First-principles data

Task: estimate the HSE06 result for tetragonal Li2CuSbS4 (I-42m, no. 121).
Answer: computed band gap 1.91 eV

Q: What does r2SCAN+rVV10 give for triclinic Cr(C3H6O)2(SCN)2 (P-1, no. 2)?
A: The computed band gap is 1.17 eV.

Q: What does r²SCAN give for trigonal Na3RuO5 (P3_121, no. 152)?
A: The computed band gap is 0.71 eV.

Task: estimate the HSE06 result for orthorhombic Li2SbAsS4 (Imma, no. 74).
Answer: computed band gap 1.65 eV

Q: What does HSE06 give for triclinic In5Ga7 (P1, no. 1)?
A: The computed band gap is 0.00 eV.

Q: What does HSE06 give for RbLiZnSe2 (I-4m2)?
A: The computed band gap is 2.92 eV.

Q: What does HSE06 give for rhombohedral Ca2NF (R-3m, no. 166)?
A: The computed band gap is 3.10 eV.

Task: estimate the HSE06 result for monoclinic Li2Mn2Cl7 (C2/m, no. 12).
Answer: computed band gap 0.99 eV

Q: What does r²SCAN give for ZrGa2Al (I-4m2)?
A: The computed band gap is 0.00 eV.

Task: estimate the HSE06 result for orthorhombic Tl3I2Br (Immm, no. 71).
Answer: computed band gap 2.58 eV

Task: estimate the HSE06 result for orthorhombic Sr2U2O7 (Imma, no. 74).
Answer: computed band gap 3.55 eV

Task: estimate the HSE06 result for triclinic C11H15NO (P-1, no. 2).
Answer: computed band gap 5.02 eV